rutile GeO2 (space group P42/mnm)
functional: DFT (r2SCAN)
LTC in the direction of easiest heat flow at 300 K from the phonon Boltzmann equation at the r2SCAN level: 62.30 W/(m K)

monoclinic CSY₂ (001) (space group No. 12)
functional: DFT (r2SCAN)
workfunction: 3.29 eV

hexagonal Hf₃Se₄ (space group No. 194)
functional: r2SCAN+rVV10
modulus of elasticity in shear: 34 GPa
tensile modulus: 86 GPa

Ti4RuOs3 (space group Im-3m), spin-orbit: if heavy
functional: the Boltzmann equation for a metal (r2SCAN, scaled by Ziman's formula, with PBEsol's spin-orbit correction)
phonon contribution to the resistivity at 77 K from Ziman's formula with the r2SCAN functional and any spin-orbit coupling (SOC) correction: 0.49 μΩ cm

Ba8Pb2Sn3Sb3O24 (space group Pm-3m), wavelength: 555, thickness: 200
functional: r2SCAN, from the optical spectrum
free-carrier plasma energy: 1.20 eV

TlS (space group Fm-3m), (100) surface
functional: DFT (r2SCAN)
workfunction: 4.83 eV

tetragonal Ag₃AuGe₂Mg₂Te₈ (space group No. 81)
functional: r2SCAN+rVV10
net magnetic moment μ: 0.00 μB/atom

tetragonal Ba₃O₅S₂Sn₂ (space group No. 123)
functional: hybrid DFT (HSE06)
calculated bandgap: 1.50 eV

trigonal CCl₂Hf₂ (space group No. 164)
functional: r2SCAN+D4
density ρ: 8.12 g/cm3
formation energy ΔEcp relative to the most competing phases: -76 meV/atom
D(EF): 0.23 per eV per atom

hexagonal Ba₃MgS₃Te₂ (space group No. 193)
functional: r2SCAN+rVV10
net magnetic moment μ: 0.00 μB/atom

monoclinic ordered Sn₀.₅Ge₀.₅Se₀.₂₅S₀.₇₅ (space group No. 6)
functional: DFT (r2SCAN)
r²SCAN mean in-plane hole mass: 0.30 m_0

SrPo2O2(BO3)2 (space group R-3m)
functional: r2SCAN+rVV10
net magnetic moment μ: 0.00 μB/atom